crystal	space group	case	theory	remark	surface energy [J/m²]
CoPd4Al5	P4/mmm	(101) surface, 11.6 Å film	optPBE-vdW	doubtful: it includes the strain energy of another functional's geometry	1.78
Ti2AlN MAX phase	-	(10-10) surface, slab thickness = 12.8 Å	DFT (LDA)	doubtful: it includes the strain energy of another functional's geometry	2.99
beta-KBH4	-	(100) surface, slab thickness = 4.6 Å	SG4	-	0.17
rhombohedral CdIn4As4Se	R3m, No. 160	(11-20) surface, slab thickness = 8.6 Å	DFT-PBEsol	-	0.49
Sc3AuO6	P-1	(100) surface, 6.4 Å film	MACE-MPA-0 (machine-learned potential)	-	1.24
tetragonal LaNiGa3	I-4m2, No. 119	(100) surface, slab thickness = 6.3 Å	DFT-HSE06	doubtful: it includes the strain energy of another functional's geometry	1.12
orthorhombic Ba2HgAsBi	Cmc2_1, No. 36	(100) surface, slab thickness = 9.5 Å	DFT-PBEsol	-	0.62
stannite Cu2HgGeTe4	I-42m, No. 121	(100) surface, slab thickness = 12.3 Å	DFT-PBEsol	-	0.51
monoclinic CaTiF6	C2/m, No. 12	(100) surface, slab thickness = 8.2 Å	r2SCAN+rVV10	-	0.35
monoclinic Ba2Ag2S2Se	C2/m, No. 12	(001) surface, slab thickness = 11.9 Å	DFT-PBEsol	-	0.32
Rh2ZnGe	Fm-3m	(110) surface, 10.6 Å film	DFT-HSE06	doubtful: it includes the strain energy of another functional's geometry	1.25
orthorhombic Fe2Co5Ge	Pbam, No. 55	(100) surface, slab thickness = 7.3 Å	DFT-HSE06	doubtful: it includes the strain energy of another functional's geometry	1.84
cubic W4AlSe8	F-43m, No. 216	(001) surface, slab thickness = 10.1 Å	PET-MAD-S 1.6 (machine-learned potential)	-	0.46
monoclinic Cu2ZnSiSSe3	Cm, No. 8	(010) surface, slab thickness = 3.8 Å	PET-OMat-S (machine-learned potential)	-	0.36
rhombohedral Ta2Co3Au2	R-3m, No. 166	(0001) surface, slab thickness = 13.3 Å	MACE-MPA-0 (machine-learned potential)	-	1.18
tetragonal AgAl	P4/mmm, No. 123	(100) surface, slab thickness = 12.8 Å	r2SCAN+SOC	doubtful: it includes the strain energy of another functional's geometry	0.99